First-principles data

Calculations on Zn(C$_{2}$H$_{5}$)F* → ZnF* + C$_{2}$H$_{5}$* on Rh(111) with RPBE//rev-vdW-DF2 (remark: the saddle is mainly another motion than the bond's breaking) yield a transition-state energy relative to the adsorbed reactant of 0.34 eV and a transition-state energy referenced to the vapor-phase reactant of 0.02 eV.
With rev-vdW-DF2, we obtain for breakdown of CCHCHCHCCC already adsorbed on Al/Co-terminated CoAl(110) into CCHCHCHC* and C2* (remark: this method missed its lab check) a transition-state energy relative to the adsorbed reactant of 0.33 eV.
Calculations on the dissociation of SiH$_{2}$OC(CH$_{3}$)(CHC(CH$_{3}$)(O))* into acac* and SiH$_{2}$* on Si-terminated NiSi$_{2}$(111) (acac: acetylacetonate) with RPBE//rev-vdW-DF2 yield a transition-state energy relative to the adsorbed reactant of 0.76 eV.
Calculations on the reaction Mo((CH3)3CN)2(N(CH3)2)2* → Mo((CH3)3CN)2(N(CH3)2)* + N(CH3)2* on Mo(110) precovered with 24.0 B per nm² (1.75 nm² cell) with r2SCAN+rVV10//rev-vdW-DF2 (remark: the same calculation in rev-vdW-DF2 missed its lab check on clean surfaces' barriers; the search may have missed a lower arrangement of the layer) yield a transition-state energy relative to the adsorbed reactant of 0.50 eV and a transition-state energy referenced to the vapor-phase reactant of -3.60 eV.